Calculated properties

r2SCAN+rVV10 predicts that CoTeCl [C2/m] has a density of 5.727 g/cm³, a mean distance to the nearest neighbour of 2.397 Å, a lattice constant a of 13.09 Å, a lattice constant b of 3.502 Å, a lattice constant c of 6.284 Å and a β of the conventional cell of 116.7 °.
DFT (PBEsol) gives SrCo6As2 [P4/mmm] a density of 7.653 g/cm³, a mean distance to the nearest neighbour of 2.425 Å, a lattice constant a of 3.720 Å, a lattice constant c of 9.265 Å and a mean distance from the Sr site to its 8 nearest neighbours of 3.150 Å.
r2SCAN meta-GGA predicts that Al3S4 [C2/m] has a density of 2.823 g/cm³, a mean distance to the nearest neighbour of 2.382 Å, a lattice constant a of 12.88 Å, a lattice constant b of 3.496 Å, a lattice constant c of 6.003 Å and a β of the conventional cell of 114.4 °.
HSE06 hybrid DFT predicts that CaGe4O4 [I41/amd] has a density of 3.117 g/cm³.
r2SCAN meta-GGA gives AgGe2Te3 [C2/m] (C2/m ordered phase) a density of 6.878 g/cm³, a mean distance to the nearest neighbour of 2.921 Å, a lattice constant a of 7.195 Å, a lattice constant b of 12.52 Å, a lattice constant c of 7.224 Å and a β of the conventional cell of 109.3 °.
DFT (PBEsol) predicts that La6Al2O [Fm-3m] has a density of 6.146 g/cm³, a mean distance to the nearest neighbour of 2.705 Å, a lattice constant a of 9.921 Å and a mean distance from the La site to its first shell of neighbours of 2.475 Å.
r2SCAN meta-GGA predicts that Zn4SSe3 [Pmn21] has a density of 5.027 g/cm³, a mean distance to the nearest neighbour of 2.381 Å, a lattice constant a of 7.898 Å, a lattice constant b of 6.843 Å, a lattice constant c of 6.485 Å and a mean distance from the Zn site to its 4 nearest neighbours of 2.424 Å.
rVV10 gives C14H10N4S4 [P-1] (at p = 1 GPa) a density of 1.792 g/cm³, a mean distance to the nearest neighbour of 1.211 Å and a mean distance from the S site to its first shell of neighbours of 1.717 Å.
r2SCAN meta-GGA predicts that Hf4CN2 [P1] has a density of 13.20 g/cm³ and a mean distance to the nearest neighbour of 2.234 Å.
r2SCAN meta-GGA predicts that W5Al2CN2 [R-3m] has a density of 13.66 g/cm³, a mean distance to the nearest neighbour of 2.285 Å, a lattice constant a of 2.844 Å, a lattice constant c of 52.75 Å and a mean distance from the W site to its first shell of neighbours of 2.181 Å.
r2SCAN meta-GGA gives Pd12In3Sn [P4/mmm] a density of 11.29 g/cm³, a mean distance to the nearest neighbour of 2.822 Å, a lattice constant a of 4.003 Å, a lattice constant c of 15.98 Å and a mean distance from the Pd site to its 12 nearest neighbours of 2.829 Å.
HSE06 hybrid DFT predicts that Mg2YPO6 [R3] has a density of 4.319 g/cm³, a mean distance to the nearest neighbour of 1.828 Å, a lattice constant a of 5.077 Å, a lattice constant c of 13.67 Å and a mean distance from the P site to its 6 nearest neighbours of 1.729 Å.
r2SCAN meta-GGA gives Y3AlO6 [Cmc21] (at p = 9 GPa) a density of 5.226 g/cm³, a mean distance to the nearest neighbour of 1.961 Å and a shortest distance from Al to another atom of 1.742 Å.
HSE06+D3 predicts that C6H4O4 [P21/c] has a density of 1.651 g/cm³, a mean distance to the nearest neighbour of 1.196 Å, a lattice constant a of 6.156 Å, a lattice constant b of 3.694 Å, a lattice constant c of 12.47 Å and a β of the conventional cell of 96.19 °.
r2SCAN meta-GGA gives In2AlBSb4 [Amm2] a density of 5.373 g/cm³, a mean distance to the nearest neighbour of 2.542 Å, a lattice constant a of 4.316 Å, a lattice constant b of 8.655 Å, a lattice constant c of 12.48 Å and a mean distance from the Sb site to its first shell of neighbours of 2.560 Å.
HSE06+D3 gives C8H4As2 [P21/c] a density of 1.837 g/cm³, a mean distance to the nearest neighbour of 1.258 Å, a lattice constant a of 4.495 Å, a lattice constant b of 9.714 Å, a lattice constant c of 11.20 Å and a β of the conventional cell of 112.5 °.
r2SCAN meta-GGA gives PdCo2Sn4 [R-3m] a density of 8.808 g/cm³, a mean distance to the nearest neighbour of 2.607 Å, a lattice constant a of 4.083 Å, a lattice constant c of 27.38 Å and a mean distance from the Co site to its 8 nearest neighbours of 2.640 Å.
r2SCAN meta-GGA predicts that LaCrCl2F4 [I4/mmm] (ferromagnetic (101) sheets with alternating magnetization) has a density of 3.055 g/cm³ and a mean distance to the nearest neighbour of 2.067 Å.
r2SCAN+rVV10 predicts that CTe2 [Pa-3] has a density of 4.194 g/cm³, a mean distance to the nearest neighbour of 1.905 Å, a lattice constant a of 7.508 Å and a mean distance from the Te site to its first shell of neighbours of 1.905 Å.
r2SCAN+rVV10 predicts that VPtS4 [P-3m1] has a density of 5.610 g/cm³, a mean distance to the nearest neighbour of 2.383 Å, a lattice constant a of 3.434 Å, a lattice constant c of 10.85 Å and a mean distance from the V site to its 6 nearest neighbours of 2.399 Å.
DFT (PBEsol) gives Ni3Au2Ga2 [R-3m] a density of 12.30 g/cm³, a mean distance to the nearest neighbour of 2.460 Å, a lattice constant a of 4.080 Å, a lattice constant c of 19.93 Å and a mean distance from the Ni site to its first shell of neighbours of 2.606 Å.
r2SCAN meta-GGA gives ZrNb3Si2 [Fmm2] a density of 6.965 g/cm³, a mean distance to the nearest neighbour of 2.645 Å, a lattice constant a of 5.155 Å, a lattice constant b of 8.966 Å, a lattice constant c of 8.793 Å and a mean distance from the Nb site to its 15 nearest neighbours of 3.071 Å.
r2SCAN meta-GGA gives MgTaO2 [C2/m] a density of 9.875 g/cm³, a mean distance to the nearest neighbour of 2.106 Å, a lattice constant a of 4.971 Å, a lattice constant b of 2.868 Å, a lattice constant c of 5.837 Å and a β of the conventional cell of 106.5 °.
r2SCAN meta-GGA predicts that Cu6SbVTe8 [P-4m2] has a density of 6.439 g/cm³, a mean distance to the nearest neighbour of 2.614 Å, a lattice constant a of 8.316 Å, a lattice constant c of 5.872 Å and a mean distance from the Sb site to its 10 nearest neighbours of 2.908 Å.